DFT-r2SCAN gives copper impurity at the CSL Σ9 (221)[1-10] symmetric tilt boundary in fcc rhodium (substituting on the most compressed Rh site, one solute atom per 0.87 nm²) (remark: this method missed its lab check) a segregation energy ΔE_seg from a bulk Rh substitutional site (negative if bound) of -0.13 eV.